Computed values

r2SCAN gives La2Pd4AlSn in P-3m1 a mean Bader charge on lanthanum atoms of 1.57 e, a mean Bader charge on palladium atoms of -1.10 e, a mean Bader charge on aluminum atoms of 1.15 e and a mean Bader charge on tin atoms of 0.10 e.
r2SCAN gives Pd₄MnTi in C2/m a mean Bader charge on titanium atoms of 1.56 e, a mean Bader charge on manganese atoms of 0.83 e and a mean Bader charge on palladium atoms of -0.60 e.
r2SCAN+rVV10 gives C21H18O7 in P1 a mean Bader charge on carbon atoms of 0.31 e, a mean Bader charge on hydrogen atoms of 0.10 e and a mean Bader charge on oxygen atoms of -1.18 e.
r2SCAN predicts that AlRh₃ in P6₃/mmc has a mean Bader charge on rhodium atoms of -0.67 e and a mean Bader charge on aluminum atoms of 2.02 e.